{"formula": "VW2Si6", "sg": "Immm", "case": "at 16 GPa", "xc": "LDA", "electronic DOS in a window of about ±0.2 eV centered on the Fermi energy [states/eV per atom]": 0.286}